Computed values

Crystal  Symmetry  measured  Theory  Remark  Volume scaling exponent of the magnetic moment  Inverse volume compressibility [GPa]
Sr-Fe-Al compound SrFeAl₁₁  C2/m  -  r2SCAN  -  2.09  74.9
Fe₅Al₄Si (iron aluminum silicide)  P4/mmm  -  r2SCAN  -  2.56  142
CaMn3O(PO4)3  P21/m  -  r2SCAN+U  -  0.05  71.4
La-Y-Sc compound La₃Y₁₂Sc  P4/mmm  -  r2SCAN  -  0.68  37.0
Nb-V-Ir compound Nb₃VIr₄  P2/m  -  r2SCAN  -  4.12  269
Hf-Ti-Ga compound Hf₂TiGa  P4/mmm  -  r2SCAN  -  11.8  108
Y-Ga compound Y₅Ga₆  Cmmm  -  r2SCAN  -  -1.06  73.6
CrMnSi₂ (chromium manganese silicide)  P2₁  -  r2SCAN  -  0.84  197
La3GeP  Pmmn  -  r2SCAN+rVV10  -  1.89  59.7
Al₂CoIr₂Ti₂V  P4̄m2  -  r2SCAN  -  0.64  200
Ta-Mn-Pt compound Ta₄MnPt₅  P4/mmm  -  r2SCAN  -  0.54  243
Ni2CoGe  I4/mmm  -  r2SCAN  -  1.14  190
Cr₈P₅ (chromium phosphide)  Amm2  -  r2SCAN  -  1.57  85.2
Sc6FeAl2  P-62m  -  r2SCAN  -  1.58  68.8
Ca-Zn-In compound Ca₁₂Zn₅In  Immm  -  r2SCAN  -  -0.61  25.9
TmCo6Ge6  P6/mmm  -  r2SCAN  4f moments left out  9.89  146
Mn-Ni compound MnNi₃  I4/mmm  -  r2SCAN  -  0.47  188
Eu3Ga5  Cmcm  -  r2SCAN  -  0.02  50.9
AsHfNiO₆  P4₂nm  -  r2SCAN+U  -  2.98  184
Zr-Ga compound Zr₅Ga₃  P6₃/mcm  -  r2SCAN  -  2.18  112
Ti-Fe-Pd compound TiFePd₄  Cmmm  -  r2SCAN  -  0.39  172
AlCo₂Ir₂Ti₂Zn  P4̄m2  -  r2SCAN  -  1.89  202
Mn-Pt compound Mn₃Pt  P6₃/mmc  Mn3Pt (Pm-3m): bulk modulus = 111 GPa  r2SCAN  -  0.61  118
Mo-Pt-Ga compound MoPt₆Ga  P4/mmm  -  r2SCAN  -  0.90  253
Fe3Ti(PO4)6  R3  -  r2SCAN+U  -  0.04  28.9
Sr₃TiIrO₇ (strontium titanium iridium oxide)  I4mm  -  r2SCAN  -  1.06  158
Mg-Zr-Co compound Mg₂ZrCo  P4mm  -  r2SCAN  -  0.66  61.3
Ta-V-Pt compound Ta₂VPt  Ama2  -  r2SCAN  -  2.90  227
Eu₂PdSi₃ (europium palladium silicide)  P6/mmm  -  r2SCAN  -  0.07  71.9
Mo-Mn-Ir compound MoMnIr₂  P4/mmm  -  r2SCAN  -  2.06  259
Ti-Ir-Cu compound TiIr₂Cu  P4/mmm  -  r2SCAN  -  5.09  259
LaFe2Ga2C  P4/mmm  -  r2SCAN  -  1.11  118